1. BeZnTe2 (I-42d): DFT-HSE06 theoretical minimum direct band gap 2.84 eV, density 5.38 g/cc, ΔE vs. competing phases 11 meV per atom
2. KPN2 (I-42d): DFT-HSE06 theoretical minimum direct band gap 5.27 eV
3. CaBa2F6 (P-3m1): DFT-HSE06 theoretical minimum direct band gap 8.56 eV
4. lithium fluoroborate (Pmn21): DFT-HSE06 theoretical minimum direct band gap 11.60 eV
5. W4PrNa5O16 (I41/a): DFT-HSE06 (remark: 4f levels left out) theoretical minimum direct band gap 5.83 eV
6. NaMgH3 (Pnma): DFT-HSE06 theoretical minimum direct band gap 4.53 eV
7. Pt2TlSe3 (P63mc): DFT-r2SCAN theoretical minimum direct band gap 1.21 eV
8. Ga2GeO5 (C2/c): DFT-HSE06 theoretical minimum direct band gap 4.52 eV